{"compound": "Si(100)-(2×1), with one H on each dimer atom versus methylated amorphous SiO2 (a model of SiOCH), with 2.8 Si-CH3 and 1.4 OH per nm²", "system": "initial uptake of tricarbonyl(2,3-dimethylbutadiene)ruthenium with no inhibitor, precursor gas at 10 Pa", "method": "transition-state theory on optB88-vdW//r2SCAN+rVV10 (no better than guessing on published processes)", "remark": "r2SCAN+rVV10 missed its lab check on sticking probabilities; first steps on ideal surfaces, not a film's selectivity; one patch of a glass that a learned potential made; the slab may have a lower form; this approach missed its lab check on selectivity; uptake on SiOCH may be too low", "log10 of the uptake rate on H-terminated Si over that on SiOCH (150 °C)": -4.2}